Calculated properties

| compound | case | method | remark | ¹⁷O C_Q [MHz] | quadrupolar asymmetry parameter η$_Q$ |
|---|---|---|---|---|---|
| a-InGaZnO$_4$ (low density, 5.24 g/cc) | O atom (bonded to 1 In, 1 Ga and 1 Zn at 1.86 to 2.13 Å), quenched structure 8, no defects | r²SCAN | such values missed their lab check; a learned potential made the glass | 3.12 | 0.54 |